DFT results

Calculations on SrV2O6 (space group No. 12) with MS2 yield a hole mass (harmonic mean over directions) of 1.679 m_e.
Calculations on a sheet of Sn3Pt2S10 (space group No. 12) (1 ML) with rVV10 yield a hole mass (harmonic mean over directions) of 0.608 m_e.
Calculations on Tl2PdClBr3 (space group No. 38) with mBEEF yield a hole mass (harmonic mean over directions) of 0.666 m_e.
Calculations on Hf3PtS8 (space group P2/m) with r²SCAN+D3(BJ) (remark: doubtful) yield a hole mass (harmonic mean over directions) of 0.686 m_e.
Calculations on Pb4SSe2Te (space group R3m) with PBEsol (remark: doubtful: the gap is so narrow that the bands may be inverted) yield a hole mass (harmonic mean over directions) of 0.103 m_e.
With r2SCAN, we obtain for LaYMo2N6 (space group No. 6) (remark: doubtful) a hole mass (harmonic mean over directions) of 0.977 m_e.
With LDA, we obtain for GaAlSb2 (space group Cm) a hole mass (harmonic mean over directions) of 0.085 m_e.
With WC, we obtain for Mg2Al3InTe8 (space group No. 6) a hole mass (harmonic mean over directions) of 0.485 m_e.
Calculations on RhTeBr (space group No. 160) with LDA+U yield a hole mass (harmonic mean over directions) of 1.245 m_e.
With LDA, we obtain for TlNO2 (space group P3121) (remark: doubtful) a hole mass (harmonic mean over directions) of 1.513 m_e.
With LDA, we obtain for a sheet of InGa3Se3S (space group No. 6) (2-layer-thick film) (remark: doubtful) a hole mass (harmonic mean over directions) of 2.491 m_e.
With PBEsol+D3, we obtain for La2GeI2 (space group P-3m1) (remark: doubtful: the gap is so narrow that the bands may be inverted) a hole mass (harmonic mean over directions) of 0.780 m_e.
Calculations on Sb6SeTe8 (space group No. 12) with r²SCAN+D3(BJ) (remark: doubtful: the gap is so narrow that the bands may be inverted) yield a hole mass (harmonic mean over directions) of 0.087 m_e.
Calculations on Cd3Zn2Te3Se2 (space group Cm) with GAM yield a hole mass (harmonic mean over directions) of 0.148 m_e and an energy of mixing from Cd3Zn2Se5 and Cd3Zn2Te5 in the Cm structure of 15.75 meV/atom.
With HSEsol, we obtain for Li2PdZnO4 (space group No. 10) (remark: doubtful) a hole mass (harmonic mean over directions) of 1.153 m_e.
With PBEsol, we obtain for Li5AgO4 (space group No. 12) (remark: doubtful) a hole mass (harmonic mean over directions) of 3.971 m_e.